Calculated properties

formula & space group & method & width of the hyperbolic frequency range [eV] & average interband ε₂ between 800 and 2500 nm \\
\hline
Mg2Pt9Cu & P4/mmm & r2SCAN & 0.00 & 48 \\